First-principles data

| crystal | symmetry | system | functional | remark | result |
|---|---|---|---|---|---|
| Sr2NiCu | - | thin film exposing the (10-10) face, film thickness ~7 Å, plane indexed on the ordered lattice | HSE06 | - | calculated electronic band gap 0.00 eV |
| RbHoS2 | No. 166 | - | r²SCAN | not the ground state | E_f -2.22 eV/atom |
| Ni2In3Au5Ag2 | No. 44 | - | r²SCAN | - | average distance between In and its 12 nearest neighbours 2.957 Å |
| Ni8Si | I4/mmm | - | r²SCAN | - | density of states within about 0.4 eV of the Fermi energy 0.961 states/eV per atom; DOS spin polarization near EF -56.20 %; largest on-site spin moment 0.555 Bohr magnetons |
| TaSnSSe3 | - | sheet | WC | doubtful | vacuum work function 5.28 eV |
| Rb2NaMnH6 | P-3m1 | - | r2SCAN+SOC | doubtful | hole effective mass (harmonic mean over directions) 7.677 m_0 |
| In2Ga3N3As2 | No. 8 | - | HISS | - | calculated electronic band gap 0.00 eV |
| Cu3AgGe4P4S4 | No. 160 | - | SCAN+rVV10 | doubtful: it includes the strain energy of another functional's geometry | alloy formation enthalpy from the R3m parent compounds CuGePS and AgGePS 13.33 meV atom⁻¹ |
| Rh5Zn4Si | No. 123 | - | optB86b-vdW | - | calculated electronic band gap 0.00 eV |
| Y2ScGa6 | No. 162 | point defect V_Sc^{0}, 54-atom supercell | PBEsol | - | average displacement of first-nearest-neighbor atoms away from the defect site -0.163 Å; greatest distance moved by any host atom 0.523 Å |
| ZrNi3Ge2 | No. 194 | - | PBEsol | - | density of states within about 0.4 eV of the Fermi energy 0.643 states/eV per atom |
| CdZnS2 | Pmc21 | (110) surface, 10.2 Å film | PBEsol | - | surface energy γ 0.41 J/m^2 |
| YSiTe3 | No. 162 | atomically thin sheet, 1 monolayer | rVV10 | - | E_f -0.62 eV/atom |
| Sc9Al3N2 | P-3m1 | neutral N vacancy, 28-atom cell, from the pure elements | r²SCAN | - | E_f 4.98 eV |
| Y6Se2S3 | No. 12 | point defect Hf_Y (next to 6 S), 1-in-18 replacement | r²SCAN | - | lattice parameter a 6.762 Å; lattice parameter b 3.907 Å; lattice constant c 19.55 Å; average distance from the dopant site to its 6 nearest neighbors 2.660 Å; relative change in mean atomic volume -1.258 % |
| MgLa2Ni4Ge3 | No. 115 | point defect V_Ge^{0} (4-fold site), 30-atom cell, chemical potentials of the pure elements | PET-OMat-S (machine-learned potential) | - | E_f 2.75 eV |